{"compound": "Au₃I₈Rb₃", "space_group": "C2/c, no. 15", "method": "r2SCAN+rVV10", "ρ [g/cm^3]": 5.69, "formation energy ΔE_cp relative to the most competing phases [meV atom⁻¹]": 2, "cohesion energy [eV per atom]": 2.59}
{"compound": "YAlSe3", "space_group": "P21/c", "method": "HSE06 hybrid DFT", "calculated lowest direct bandgap [eV]": 2.67}
{"compound": "zinc-blende GaN", "space_group": "F-43m", "expt.": "band gap = 3.23 eV (β, 300 K, direct)", "method": "HSE06 hybrid DFT", "calculated lowest direct bandgap [eV]": 3.05}
{"compound": "Bi10Mo3O24", "space_group": "C2", "system": "Ta on Bi's site", "method": "the study of a defect in HSE06 (with r2SCAN's lattice and size correction)", "donor level below the CBM (HSE06) [eV]": 0.99, "deepest defect level from the nearest band edge (HSE06) [eV]": 0.99}
{"compound": "LiSScSe", "space_group": "P3m1, no. 156", "method": "r2SCAN+rVV10", "bulk modulus K [GPa]": 53}
{"compound": "Hf₄N₄Ta", "space_group": "I4/m, no. 87", "system": "compare: mixture", "method": "DFT (PBEsol)", "E_g (PBEsol) [eV]": 0.00}
{"compound": "La₃O₁₄Ti₄Y", "space_group": "R3̄m, no. 166", "method": "HSE06 hybrid DFT", "ΔE_f [eV per atom]": -3.44}
{"compound": "Nb₂Te", "space_group": "P4/nmm, no. 129", "method": "r2SCAN meta-GGA", "logarithmic moment ω_log of the Eliashberg spectral function at the r2SCAN level [meV]": 12.5, "λ_L (clean limit, r2SCAN) [nm]": 121, "clean-limit coherence length (r2SCAN) [nm]": 14, "Fermi-surface variation of the superconducting energy gap Δ calculated with r2SCAN [%]": 53, "λ⟨ω²⟩ (r2SCAN) [meV²]": 272}
{"compound": "In₃Rh", "space_group": "P4₂/mnm, no. 136", "method": "r2SCAN meta-GGA", "ρ [g/cm^3]": 8.37, "formation energy ΔE_cp relative to the most competing phases [meV atom⁻¹]": -47, "cohesion energy [eV per atom]": 3.55, "DOS at the Fermi level [per eV per atom]": 0.19}
{"compound": "Ca₃O₁₃V₄", "space_group": "C2/c, no. 15", "system": "nonmagnetic calculation", "method": "r2SCAN meta-GGA", "average volume per atom [Å³/atom]": 14.3}
{"compound": "barium cadmium tantalate (Ba₃CdTa₂O₉)", "space_group": "P3̄m1, no. 164", "method": "HSE06 hybrid DFT", "calculated lowest direct bandgap [eV]": 5.32, "calculated band-gap energy (incl. SOC) [eV]": 5.02, "ρ [g/cm^3]": 7.86, "formation energy ΔE_cp relative to the most competing phases [meV atom⁻¹]": -43}
{"compound": "C15 CaPd₂(111) surface", "method": "RPBE", "N adsorption energy (RPBE) [eV]": 0.79}